1. Hg₃MgSSe₃ in Pm: PET-OMat-S (machine-learned potential) Hill-averaged shear modulus G_H 14.76 GPa, Hill-averaged Young's modulus 39.84 GPa, maximum zone-centre phonon frequency ω_max of the modelled cell 301.4 cm^-1, ν_VRH 0.349, speed of sound (longitudinal, polycrystalline) 3.141 km/s, v_t (polycrystal) 1.512 km/s
2. La4Au2O in I4/mmm: MACE-MPA-0 (machine-learned potential) Hill-averaged shear modulus G_H 24.19 GPa, Hill-averaged Young's modulus 65.12 GPa, elastic stiffness constant C11 101.0 GPa, elastic stiffness constant C12 52.19 GPa, elastic stiffness constant C13 56.39 GPa, elastic stiffness constant C33 103.8 GPa
3. ordered GeTe₀.₂₅Se₀.₇₅ in R3m: LDA Hill-averaged shear modulus G_H 33.21 GPa, Hill-averaged Young's modulus 81.40 GPa, elastic stiffness constant C11 114.5 GPa, elastic stiffness constant C12 25.37 GPa, elastic stiffness constant C13 31.38 GPa, elastic stiffness constant C33 58.46 GPa
4. HfGeO₄ in C2/m: SevenNet-0 (machine-learned potential) Hill-averaged shear modulus G_H 40.74 GPa, Hill-averaged Young's modulus 111.6 GPa, ν_VRH 0.369, speed of sound (longitudinal, polycrystalline) 5.438 km/s, v_t (polycrystal) 2.474 km/s, Debye temperature derived from elastic moduli 352.2 K
5. Li₂GeSe₃ in Cc: MACE-MPA-0 (machine-learned potential) Hill-averaged shear modulus G_H 11.79 GPa, Hill-averaged Young's modulus 30.57 GPa, ν_VRH 0.297, speed of sound (longitudinal, polycrystalline) 3.344 km/s, v_t (polycrystal) 1.798 km/s, Debye temperature derived from elastic moduli 205.6 K
6. TiSi₂C₃ in Imm2: GGA-PBEsol Hill-averaged shear modulus G_H 83.55 GPa, Hill-averaged Young's modulus 220.0 GPa, ν_VRH 0.316, speed of sound (longitudinal, polycrystalline) 9.471 km/s, v_t (polycrystal) 4.909 km/s
7. Al₃As₂P in Imm2: MACE-MPA-0+D3(BJ) (machine-learned potential) Hill-averaged shear modulus G_H 38.04 GPa, Hill-averaged Young's modulus 100.6 GPa, ν_VRH 0.322, empirically predicted hardness H_V 5.744 GPa, speed of sound (longitudinal, polycrystalline) 6.608 km/s, v_t (polycrystal) 3.386 km/s
8. Be4Te3O in P-43m: GGA-PBEsol Hill-averaged shear modulus G_H 50.39 GPa, Hill-averaged Young's modulus 124.3 GPa, elastic stiffness constant C11 126.4 GPa, elastic stiffness constant C12 53.51 GPa, elastic stiffness constant C44 62.62 GPa, ν_VRH 0.234
9. SnGeMo₂O₈ in Imm2: MACE-MPA-0 (machine-learned potential) (remark: not the ground state) Hill-averaged shear modulus G_H 81.27 GPa, Hill-averaged Young's modulus 215.0 GPa, maximum zone-centre phonon frequency ω_max of the modelled cell 713.2 cm^-1, formation energy referenced to the I41md phases of SnMoO₄ and GeMoO₄ 7.477 meV/atom, ν_VRH 0.323, speed of sound (longitudinal, polycrystalline) 7.188 km/s
10. Rb2MgCdAs2 in P-4m2: PET-MAD-S 1.6 (machine-learned potential) Hill-averaged shear modulus G_H 17.42 GPa, Hill-averaged Young's modulus 42.80 GPa, elastic stiffness constant C11 63.57 GPa, elastic stiffness constant C12 9.46 GPa, elastic stiffness constant C13 14.54 GPa, elastic stiffness constant C33 37.03 GPa
11. Ni3PtAu4 in R-3m: MACE-MPA-0 (machine-learned potential) Hill-averaged shear modulus G_H 47.21 GPa, Hill-averaged Young's modulus 129.1 GPa, elastic stiffness constant C11 229.8 GPa, elastic stiffness constant C12 135.7 GPa, elastic stiffness constant C13 119.1 GPa, elastic stiffness constant C33 251.4 GPa
12. Ti₅Co in Cmmm: MACE-MPA-0 (machine-learned potential) Hill-averaged shear modulus G_H 42.07 GPa, Hill-averaged Young's modulus 113.3 GPa, ν_VRH 0.346, speed of sound (longitudinal, polycrystalline) 5.794 km/s, v_t (polycrystal) 2.810 km/s, Debye temperature derived from elastic moduli 377.1 K